r²SCAN+rVV10 gives a surface Si atom (bonded to 4 N; 1.6 Å below the surface's top heavy atom; one of 9 alike) of bare β-Si3N4 (0001) surface (remark: the surface is metastable, as it has a lower form) a length of the shortest silicon–nitrogen bond of 1.68 angstrom and a d_max(Si–N) of 1.79 angstrom.